DFT results

ordered Sr0.5Ca0.5O in P-6m2 by PBE0@PBE => computed Eg^dir 5.723 eV